Calculated properties

When (benzene)(1,3-cyclohexadiene)ruthenium adsorbed on a-SiO2 (4.1 OH/nm²) (lateral cell area: 1.45 nm²) is calculated with ωB97M-V//r²SCAN+rVV10 (remark: not checked against measurements; one patch of a glass that a learned potential made; the slab has a lower form), the adsorption energy for molecular (undissociated) adsorption, negative if favorable is -1.16 eV.